DFT results

crystal; case; method; remark; result
hydroxylated α-cristobalite SiO2(101) (single silanols, 4.9 OH/nm²); reaction O-H* + AlMe2Cl → O-AlMe2* + HCl (first ligand exchange), calculated in a cell of 1.63 square nanometers; r2SCAN+rVV10; -; "vacuum-referenced highest occupied level of the unreacted slab -8.31 eV; E_LUMO − E_vac of the slab before reaction -1.59 eV; highest occupied orbital energy E_HOMO of the reacted slab (vacuum level at zero, any gaseous product desorbed) -6.47 eV; slab LUMO energy relative to vacuum after the reaction step (any gaseous product removed) -1.64 eV"
hydroxylated α-Al2O3(0001), with 15.3 bridging OH per nm²; "reaction O-H* + O-AlH2(NEtMe2)* → (O)2AlH(NEtMe2)* + H2 (later ligand exchange; following O-H* + AlH3(NEtMe2) → O-AlH2(NEtMe2)* + H2; the grafted Al is bonded to one O and one OH of the surface), 1.37 nm² cell"; r2SCAN+rVV10; the product probably has a lower form; "highest occupied orbital energy E_HOMO of the reacted slab (vacuum level at zero, any gaseous product desorbed) -5.30 eV; slab LUMO energy relative to vacuum after the reaction step (any gaseous product removed) -0.48 eV; post-step minus pre-step surface dipole moment per cell (outward positive, any released gas excluded) 0.10 e Å"
hydrogen-passivated Si0.5Ge0.5(100)-2×1 surface with a single H bonded to every dimer atom; etch step (*Ge)(*Si)(*SiH)GeH + H2O2(g) → (*Ge)(*SiH)GeH(OH) + *Si(OH) (H2O2 breaking the Ge-Si back bond), initial Ge coordination: H 1.54, Si 2.40, Si 2.46, Ge 2.44 Å, 2.40 Å bond broken, cell area 1.22 nm²; r2SCAN+rVV10; "its k-points omit Γ, so the gap may be too wide; one random arrangement of the alloy"; "vacuum-aligned HOMO level of the starting slab -5.06 eV; vacuum-aligned LUMO level of the starting slab -3.38 eV; highest occupied orbital energy ε_HOMO of the slab relative to E_vac (post-step, any volatile product removed) -4.85 eV; lowest unoccupied energy level of the slab relative to vacuum after the reaction step and removal of any gaseous product -3.13 eV"
hydrogen-passivated Si(100)-2×1 surface with one hydrogen atom on each dimer atom; etch step H2O2(g) → H2O (near the surface, with no covalent bond to it) + O (on the site's neighbour Si and the site's own Si), with the surface's Si-Si (the named bond) parted (the first reaction of H2O2 near the Si-Si back bond of (*Si)2(*SiH)Si(OH)), computational cell spanning 1.18 nm² in the surface plane; r2SCAN+rVV10; its k-points omit Γ, so the gap may be too wide; "vacuum-aligned HOMO level of the starting slab -5.13 eV; vacuum-aligned LUMO level of the starting slab -3.48 eV"
Ge(111), with one H on each top Ge atom; etch step (*Ge)SiI3 + HF(g) → *GeH + SiI3F(g) (HF breaking the last Si-Ge back bond), 1.25 nm² cell; r2SCAN+rVV10; its k-points omit Γ, so the gap may be too wide; "vacuum-aligned HOMO level of the starting slab -4.91 eV; vacuum-aligned LUMO level of the starting slab -3.42 eV; highest occupied orbital energy ε_HOMO of the slab relative to E_vac (post-step, any volatile product removed) -4.69 eV"
β-Si3N4(0001) terminated with 6.0 NH2 and 6.0 NH groups per nm²; reaction N-H* + B(OEt)3 → N-B(OEt)2* + EtOH (first ligand exchange), calculated in a cell of 1.50 square nanometers; r2SCAN+rVV10; -; "highest occupied orbital energy E_HOMO of the reacted slab (vacuum level at zero, any gaseous product desorbed) -4.39 eV; slab LUMO energy relative to vacuum after the reaction step (any gaseous product removed) -0.64 eV; post-step minus pre-step surface dipole moment per cell (outward positive, any released gas excluded) -0.12 e Å"